Relaxed structures from a DFT study of Ta on Au's site at the 1/2⟨110⟩ 60° dislocation in Au (Fm-3m)

They can include metastable forms and reference structures, such as a clean host or a free molecule. Learned potentials proposed many of the starting structures, and made any amorphous part.

The defect in the dipole's cell (Au629Ta), relaxed in PBEsol with the first 429 atoms held:
630
Lattice="43.9403 0 -0.7218 1.2405 28.2963 0.7132 0 0 8.6613" pbc="T T T"
Au 30.898 0.944 -0.379
Au 25.762 1.048 -0.359
Au 20.598 1.246 -0.286
Au 27.482 3.318 -0.309
Au 32.586 3.256 -0.284
Au 22.343 3.484 -0.265
Au 37.706 3.279 -0.156
Au 29.203 5.614 -0.243
Au 34.266 5.583 -0.192
Au 24.117 5.735 -0.234
Au 30.933 7.942 -0.177
Au 25.957 8.037 -0.189
Au 40.888 8.031 -0.162
Au 39.33 5.637 -0.109
Au 35.922 7.942 -0.146
Au 32.637 10.303 -0.128
Au 27.719 10.375 -0.126
Au 29.42 12.727 -0.066
Au 42.842 3.41 -0.025
Au 24.541 12.894 -0.036
Au 26.217 15.231 0.034
Au 21.354 15.452 0.074
Au 27.898 17.572 0.098
Au 23.052 17.79 0.144
Au 24.841 20.127 0.2
Au 19.93 20.302 0.224
Au 26.924 22.434 0.218
Au 3.418 10.666 0.269
Au 21.758 22.606 0.272
Au 23.527 24.86 0.304
Au 25.272 27.098 0.326
Au 1.867 8.208 0.388
Au 20.11 27.293 0.397
Au 0.494 5.775 0.713
Au 2.457 1.239 0.805
Au 4.097 3.591 0.917
Au 28.332 0.979 1.065
Au 23.183 1.144 1.118
Au 7.662 1.351 1.085
Au 30.035 3.273 1.136
Au 18.012 1.334 1.193
Au 12.848 1.4 1.218
Au 35.143 3.259 1.212
Au 24.919 3.391 1.15
Au 19.751 3.582 1.217
Au 31.735 5.588 1.218
Au 26.666 5.664 1.198
Au 21.545 5.822 1.233
Au 5.761 5.899 1.224
Au 43.357 8.107 1.224
Au 9.334 3.659 1.262
Au 14.542 3.7 1.284
Au 36.798 5.597 1.295
Au 16.305 5.97 1.303
Au 33.429 7.931 1.283
Au 28.44 7.978 1.257
Au 38.409 7.977 1.301
Au 23.492 8.119 1.263
Au 18.646 8.322 1.307
Au 30.175 10.324 1.317
Au 25.274 10.454 1.323
Au 40.27 3.332 1.357
Au 41.872 5.698 1.374
Au 11.007 5.981 1.366
Au 9.122 8.33 1.445
Au 13.89 8.419 1.369
Au 20.42 10.669 1.357
Au 15.572 10.831 1.417
Au 26.977 12.796 1.392
Au 22.11 13.006 1.426
Au 10.721 10.801 1.496
Au 12.356 13.234 1.533
Au 17.24 13.196 1.471
Au 28.654 15.142 1.455
Au 23.786 15.341 1.499
Au 18.917 15.545 1.533
Au 5.866 10.718 1.619
Au 7.485 13.149 1.627
Au 9.132 15.587 1.625
Au 14.023 15.634 1.564
Au 25.477 17.678 1.568
Au 20.619 17.889 1.6
Au 10.79 18.008 1.618
Au 15.715 18.008 1.606
Au 27.253 20.022 1.619
Au 7.477 20.34 1.625
Au 12.456 20.394 1.639
Au 9.081 22.722 1.625
Au 7.237 27.334 1.633
Au 4.296 8.295 1.67
Au 22.399 20.224 1.661
Au 17.445 20.357 1.665
Au 24.326 22.521 1.693
Au 14.144 22.739 1.703
Au 19.211 22.674 1.725
Au 26.117 24.762 1.71
Au 10.732 25.063 1.705
Au 27.858 27.006 1.732
Au 20.953 24.951 1.775
Au 15.841 25.058 1.786
Au 22.688 27.201 1.808
Au 12.407 27.382 1.825
Au 17.54 27.356 1.858
Au 1.488 3.501 2.22
Au 3.093 5.848 2.314
Au 5.052 1.319 2.366
Au 30.898 0.944 2.508
Au 25.762 1.048 2.528
Au 20.598 1.246 2.601
Au 10.262 1.38 2.627
Au 27.482 3.318 2.578
Au 32.586 3.256 2.603
Au 22.343 3.484 2.622
Au 6.723 3.623 2.591
Au 29.203 5.614 2.644
Au 15.429 1.388 2.66
Au 37.706 3.279 2.731
Au 11.938 3.695 2.737
Au 17.148 3.66 2.698
Au 34.266 5.583 2.695
Au 24.117 5.735 2.653
Au 18.942 5.908 2.709
Au 30.933 7.942 2.711
Au 35.922 7.942 2.741
Au 25.957 8.037 2.698
Au 40.888 8.031 2.725
Au 21.054 8.219 2.725
Au 39.33 5.637 2.779
Au 8.383 5.939 2.796
Au 13.651 5.997 2.784
Au 11.514 8.386 2.846
Au 16.263 8.397 2.781
Au 32.637 10.303 2.759
Au 27.719 10.375 2.761
Au 22.843 10.556 2.78
Au 17.998 10.77 2.828
Au 29.42 12.727 2.821
Au 42.842 3.41 2.863
Au 13.146 10.839 2.897
Au 24.541 12.894 2.851
Au 19.678 13.114 2.891
Au 14.798 13.238 2.943
Au 26.217 15.231 2.922
Au 6.713 8.3 2.967
Au 8.297 10.752 2.992
Au 9.92 13.196 3.019
Au 21.354 15.452 2.961
Au 11.576 15.624 3.033
Au 16.472 15.608 2.99
Au 27.898 17.572 2.985
Au 23.052 17.79 3.031
Au 18.173 17.963 3.049
Au 6.548 22.679 3.028
Au 4.653 27.264 2.984
Au 5.044 13.1 3.134
Au 6.69 15.538 3.118
Au 8.333 17.971 3.086
Au 13.252 18.023 3.052
Au 24.841 20.127 3.087
Au 19.93 20.302 3.111
Au 9.963 20.378 3.069
Au 14.952 20.387 3.098
Au 26.924 22.434 3.105
Au 11.613 22.74 3.112
Au 8.168 25.039 3.072
Au 3.418 10.666 3.156
Au 21.758 22.606 3.159
Au 16.676 22.719 3.165
Au 23.527 24.86 3.191
Au 18.393 25.019 3.232
Au 13.289 25.069 3.204
Au 25.272 27.098 3.213
Au 9.827 27.364 3.191
Au 1.867 8.208 3.275
Au 20.11 27.293 3.284
Au 14.975 27.384 3.3
Au 0.494 5.775 3.6
Au 2.457 1.239 3.692
Au 4.097 3.591 3.804
Au 28.332 0.979 3.952
Au 23.183 1.144 4.005
Au 7.662 1.351 3.972
Au 30.035 3.273 4.023
Au 24.919 3.391 4.037
Au 18.012 1.334 4.08
Au 12.848 1.4 4.105
Au 35.143 3.259 4.099
Au 19.751 3.582 4.104
Au 9.334 3.659 4.149
Au 31.735 5.588 4.105
Au 26.666 5.664 4.085
Au 21.545 5.822 4.12
Au 5.761 5.899 4.111
Au 28.44 7.978 4.144
Au 43.357 8.107 4.111
Au 40.27 3.332 4.244
Au 14.542 3.7 4.171
Au 36.798 5.597 4.182
Au 16.305 5.97 4.191
Au 33.429 7.931 4.17
Au 38.409 7.977 4.188
Au 23.492 8.119 4.15
Au 18.646 8.322 4.194
Au 30.175 10.324 4.204
Au 25.274 10.454 4.21
Au 20.42 10.669 4.245
Au 41.872 5.698 4.261
Au 11.007 5.981 4.253
Au 9.122 8.33 4.332
Au 13.89 8.419 4.257
Au 15.572 10.831 4.304
Au 26.977 12.796 4.279
Au 22.11 13.006 4.313
Au 28.654 15.142 4.342
Au 10.721 10.801 4.383
Au 12.356 13.234 4.42
Au 17.24 13.196 4.358
Au 23.786 15.341 4.386
Au 18.917 15.545 4.42
Au 5.866 10.718 4.506
Au 7.485 13.149 4.514
Au 9.132 15.587 4.512
Au 14.023 15.634 4.451
Au 25.477 17.678 4.455
Au 20.619 17.889 4.487
Au 10.79 18.008 4.505
Au 15.715 18.008 4.493
Au 27.253 20.022 4.506
Au 22.399 20.224 4.548
Au 7.477 20.34 4.512
Au 12.456 20.394 4.526
Au 9.081 22.722 4.512
Au 7.237 27.334 4.52
Au 4.296 8.295 4.557
Au 17.445 20.357 4.552
Au 24.326 22.521 4.58
Au 14.144 22.739 4.59
Au 19.211 22.674 4.612
Au 26.117 24.762 4.597
Au 10.732 25.063 4.592
Au 27.858 27.006 4.62
Au 20.953 24.951 4.662
Au 15.841 25.058 4.673
Au 22.688 27.201 4.695
Au 12.407 27.382 4.712
Au 17.54 27.356 4.746
Au 1.488 3.501 5.107
Au 3.093 5.848 5.201
Au 5.052 1.319 5.253
Au 30.898 0.944 5.395
Au 25.762 1.048 5.415
Au 20.598 1.246 5.488
Au 10.262 1.38 5.514
Au 15.429 1.388 5.547
Au 27.482 3.318 5.465
Au 32.586 3.256 5.49
Au 22.343 3.484 5.51
Au 6.723 3.623 5.478
Au 29.203 5.614 5.531
Au 24.117 5.735 5.54
Au 37.706 3.279 5.618
Au 11.938 3.695 5.624
Au 17.148 3.66 5.586
Au 34.266 5.583 5.582
Au 18.942 5.908 5.596
Au 30.933 7.942 5.598
Au 35.922 7.942 5.628
Au 25.957 8.037 5.586
Au 40.888 8.031 5.612
Au 21.054 8.219 5.612
Au 32.637 10.303 5.647
Au 27.719 10.375 5.648
Au 39.33 5.637 5.666
Au 8.383 5.94 5.683
Au 13.651 5.997 5.671
Au 11.514 8.386 5.733
Au 16.263 8.397 5.668
Au 22.843 10.556 5.667
Au 17.998 10.77 5.715
Au 29.42 12.727 5.709
Au 24.541 12.894 5.738
Au 42.842 3.41 5.75
Au 13.145 10.839 5.784
Au 19.678 13.114 5.778
Au 14.798 13.238 5.83
Au 26.217 15.231 5.809
Au 21.354 15.452 5.848
Au 6.713 8.3 5.855
Au 8.297 10.752 5.879
Au 9.92 13.196 5.906
Au 11.576 15.624 5.92
Au 16.472 15.608 5.877
Au 27.898 17.572 5.872
Au 23.052 17.79 5.918
Au 13.252 18.023 5.939
Au 18.173 17.963 5.936
Au 6.548 22.679 5.916
Au 4.653 27.264 5.871
Au 3.418 10.666 6.043
Au 5.044 13.1 6.021
Au 6.69 15.538 6.005
Au 8.333 17.971 5.973
Au 24.841 20.127 5.974
Au 19.93 20.302 5.998
Au 9.963 20.378 5.956
Au 14.952 20.387 5.985
Au 26.924 22.434 5.992
Au 21.758 22.606 6.046
Au 11.613 22.74 5.999
Au 8.168 25.039 5.959
Au 16.676 22.719 6.052
Au 23.527 24.86 6.078
Au 18.393 25.019 6.119
Au 13.289 25.069 6.091
Au 25.272 27.098 6.1
Au 9.827 27.364 6.078
Au 1.867 8.208 6.162
Au 20.11 27.293 6.171
Au 14.975 27.384 6.187
Au 0.494 5.775 6.487
Au 2.457 1.239 6.579
Au 4.097 3.591 6.692
Au 28.332 0.979 6.839
Au 23.183 1.144 6.893
Au 7.662 1.351 6.859
Au 30.035 3.273 6.91
Au 24.919 3.391 6.925
Au 18.012 1.334 6.968
Au 12.848 1.4 6.992
Au 35.143 3.259 6.987
Au 19.751 3.582 6.991
Au 9.334 3.659 7.037
Au 31.735 5.588 6.992
Au 26.666 5.664 6.973
Au 21.545 5.822 7.007
Au 5.761 5.899 6.998
Au 28.44 7.978 7.031
Au 23.492 8.119 7.038
Au 43.357 8.107 6.999
Au 40.27 3.332 7.131
Au 14.542 3.7 7.058
Au 36.798 5.597 7.069
Au 41.872 5.698 7.149
Au 11.007 5.981 7.14
Au 16.305 5.97 7.078
Au 33.429 7.931 7.057
Au 38.409 7.977 7.075
Au 18.646 8.322 7.081
Au 13.89 8.419 7.144
Au 30.175 10.324 7.091
Au 25.274 10.454 7.098
Au 20.42 10.669 7.131
Au 9.122 8.33 7.219
Au 15.572 10.831 7.191
Au 26.977 12.796 7.167
Au 22.11 13.006 7.2
Au 17.24 13.196 7.245
Au 28.654 15.142 7.23
Au 10.721 10.801 7.27
Au 12.356 13.234 7.307
Au 23.786 15.341 7.274
Au 18.917 15.545 7.307
Au 14.023 15.634 7.338
Au 25.477 17.678 7.343
Au 4.296 8.295 7.444
Au 5.866 10.718 7.393
Au 7.485 13.149 7.402
Au 9.132 15.587 7.399
Au 20.619 17.889 7.374
Au 10.79 18.008 7.392
Au 15.715 18.008 7.38
Au 27.253 20.022 7.394
Au 22.399 20.224 7.435
Au 7.477 20.34 7.399
Au 12.456 20.394 7.413
Au 17.445 20.357 7.439
Au 9.081 22.722 7.399
Au 7.237 27.334 7.407
Au 24.326 22.521 7.468
Au 14.144 22.739 7.477
Au 19.211 22.674 7.499
Au 26.117 24.762 7.485
Au 20.953 24.951 7.549
Au 10.732 25.063 7.479
Au 27.858 27.006 7.507
Au 15.841 25.058 7.56
Au 22.688 27.201 7.582
Au 12.407 27.382 7.599
Au 17.54 27.356 7.633
Au 1.488 3.502 7.994
Au 5.052 1.319 8.14
Au 3.093 5.848 8.088
Au 10.262 1.38 8.401
Au 15.429 1.388 8.434
Au 6.723 3.623 8.365
Au 11.938 3.695 8.511
Au 17.148 3.66 8.472
Au 18.942 5.908 8.483
Au 21.054 8.219 8.499
Au 8.383 5.939 8.569
Au 13.651 5.997 8.558
Au 11.514 8.386 8.62
Au 16.263 8.397 8.555
Au 22.843 10.556 8.554
Au 17.998 10.77 8.602
Au 6.713 8.3 8.741
Au 13.146 10.839 8.671
Au 19.678 13.114 8.665
Au 14.798 13.238 8.717
Au 8.297 10.752 8.766
Au 9.92 13.196 8.793
Au 11.576 15.624 8.807
Au 16.472 15.608 8.764
Au 13.252 18.023 8.826
Au 18.173 17.963 8.823
Au 9.963 20.378 8.843
Au 6.548 22.679 8.802
Au 8.168 25.039 8.846
Au 4.653 27.264 8.757
Au 5.044 13.1 8.908
Au 6.69 15.538 8.892
Au 8.333 17.971 8.86
Au 14.952 20.387 8.872
Au 11.613 22.74 8.886
Au 16.676 22.719 8.939
Au 18.393 25.019 9.006
Au 13.289 25.069 8.977
Au 9.827 27.364 8.965
Au 14.975 27.384 9.074
Au 36.048 0.957 -0.284
Au 42.461 10.471 -0.264
Au 44.092 12.921 -0.32
Au 37.559 10.348 -0.158
Au 39.203 12.782 -0.186
Au 40.845 15.225 -0.199
Au 42.494 17.634 -0.221
Au 41.216 1.045 -0.059
Au 34.316 12.695 -0.105
Au 35.979 15.127 -0.09
Au 37.61 17.609 -0.062
Au 31.096 15.091 -0.016
Au 32.746 17.482 0.029
Ta 39.198 20.021 -0.047
Au 29.645 19.94 0.143
Au 34.395 19.928 0.071
Au 32.198 22.33 0.14
Au 37.526 22.348 0.086
Au 33.927 24.627 0.175
Au 28.717 24.68 0.227
Au 39.137 24.706 0.273
Au 30.44 26.947 0.262
Au 35.608 26.944 0.271
Au 1.796 15.388 0.37
Au 40.827 26.98 0.571
Au 42.837 22.463 0.69
Au 44.386 24.817 0.722
Au 33.465 0.943 1.084
Au 40.011 10.4 1.246
Au 41.644 12.842 1.198
Au 43.292 15.281 1.173
Au 38.639 0.977 1.29
Au 35.101 10.312 1.308
Au 36.763 12.732 1.303
Au 38.41 15.179 1.302
Au 40.018 17.644 1.306
Au 41.591 20.023 1.273
Au 31.87 12.694 1.362
Au 33.539 15.088 1.393
Au 35.174 17.514 1.428
Au 36.809 19.983 1.447
Au 43.802 1.141 1.452
Au 30.32 17.501 1.509
Au 34.847 22.336 1.543
Au 40.056 22.378 1.533
Au 2.063 27.173 1.475
Au 32.021 19.905 1.554
Au 29.549 22.366 1.622
Au 4.012 22.617 1.557
Au 31.321 24.632 1.637
Au 36.522 24.66 1.62
Au 5.606 24.984 1.562
Au 4.243 15.476 1.738
Au 5.879 17.916 1.688
Au 2.532 20.204 1.72
Au 33.022 26.926 1.696
Au 0.971 10.563 1.813
Au 2.597 13.027 1.766
Au 38.202 26.969 1.808
Au 0.986 17.745 1.852
Au 41.76 24.685 2.042
Au 43.407 27.067 2.128
Au 36.045 0.96 2.601
Au 42.462 10.466 2.622
Au 44.092 12.921 2.568
Au 44.036 20.1 2.567
Au 37.558 10.348 2.73
Au 39.204 12.783 2.701
Au 40.846 15.223 2.688
Au 42.47 17.648 2.669
Au 41.216 1.044 2.826
Au 34.318 12.696 2.781
Au 35.976 15.118 2.795
Au 37.588 17.555 2.839
Au 39.189 20.024 2.814
Au 31.095 15.091 2.871
Au 32.747 17.482 2.914
Au 29.636 19.938 3.026
Au 34.394 19.926 2.959
Au 32.189 22.33 3.027
Au 37.442 22.386 2.988
Au 1.464 22.537 2.962
Au 3.034 24.907 2.952
Au 5.003 20.282 3.094
Au 33.921 24.626 3.06
Au 28.718 24.68 3.116
Au 30.441 26.946 3.149
Au 3.431 17.843 3.203
Au 39.127 24.695 3.159
Au 35.601 26.949 3.159
Au 1.797 15.386 3.259
Au 40.819 26.978 3.454
Au 42.818 22.452 3.564
Au 44.385 24.812 3.607
Au 33.464 0.947 3.974
Au 40.011 10.399 4.132
Au 41.647 12.832 4.086
Au 43.288 15.285 4.058
Au 38.639 0.973 4.178
Au 35.1 10.312 4.195
Au 31.869 12.692 4.249
Au 36.761 12.731 4.191
Au 38.414 15.165 4.192
Au 40.024 17.608 4.208
Au 41.584 20.02 4.176
Au 43.801 1.14 4.338
Au 33.538 15.085 4.281
Au 35.164 17.512 4.318
Au 30.323 17.502 4.396
Au 32.002 19.903 4.437
Au 36.787 19.979 4.352
Au 34.821 22.335 4.432
Au 4.01 22.618 4.445
Au 5.606 24.984 4.449
Au 2.062 27.174 4.362
Au 29.546 22.362 4.511
Au 40.084 22.422 4.452
Au 31.321 24.63 4.525
Au 36.516 24.671 4.509
Au 4.245 15.475 4.625
Au 5.882 17.916 4.575
Au 2.553 20.203 4.611
Au 33.023 26.925 4.585
Au 0.97 10.563 4.7
Au 2.598 13.024 4.652
Au 0.976 17.747 4.735
Au 38.198 26.975 4.693
Au 41.77 24.695 4.926
Au 43.405 27.066 5.014
Au 44.022 20.102 5.44
Au 36.045 0.96 5.492
Au 42.462 10.464 5.514
Au 44.091 12.923 5.453
Au 37.558 10.347 5.617
Au 39.203 12.78 5.589
Au 40.844 15.227 5.581
Au 42.467 17.648 5.562
Au 41.215 1.043 5.714
Au 34.318 12.697 5.669
Au 35.976 15.121 5.685
Au 37.592 17.557 5.699
Au 31.096 15.091 5.758
Au 32.747 17.484 5.805
Au 34.387 19.927 5.838
Au 39.173 20.053 5.77
Au 37.435 22.399 5.839
Au 1.458 22.536 5.848
Au 3.032 24.906 5.839
Au 29.638 19.939 5.922
Au 32.198 22.329 5.913
Au 33.925 24.627 5.949
Au 5.007 20.281 5.99
Au 28.718 24.679 6.002
Au 39.133 24.695 6.047
Au 30.441 26.946 6.036
Au 35.605 26.942 6.046
Au 1.797 15.387 6.142
Au 3.427 17.844 6.086
Au 40.819 26.976 6.345
Au 42.809 22.456 6.448
Au 44.386 24.809 6.495
Au 33.466 0.941 6.858
Au 43.292 15.282 6.944
Au 40.011 10.398 7.019
Au 41.645 12.842 6.97
Au 38.64 0.974 7.064
Au 35.101 10.312 7.082
Au 31.87 12.695 7.136
Au 36.761 12.733 7.079
Au 38.41 15.176 7.081
Au 40.011 17.649 7.115
Au 41.579 20.024 7.079
Au 43.806 1.143 7.226
Au 33.54 15.089 7.169
Au 35.177 17.519 7.206
Au 2.061 27.173 7.248
Au 30.321 17.501 7.284
Au 32.021 19.905 7.324
Au 36.795 20.001 7.251
Au 34.844 22.339 7.327
Au 4.013 22.617 7.331
Au 5.606 24.985 7.336
Au 29.554 22.366 7.397
Au 40.07 22.383 7.358
Au 31.324 24.632 7.412
Au 36.526 24.654 7.41
Au 2.597 13.027 7.54
Au 4.243 15.476 7.512
Au 5.878 17.915 7.462
Au 2.528 20.205 7.492
Au 33.022 26.925 7.471
Au 0.971 10.565 7.586
Au 0.983 17.747 7.617
Au 38.2 26.97 7.578
Au 41.774 24.694 7.811
Au 43.413 27.072 7.901
Au 44.026 20.105 8.332
Au 1.461 22.542 8.732
Au 3.036 24.907 8.725
Au 4.996 20.281 8.871
Au 3.427 17.844 8.975
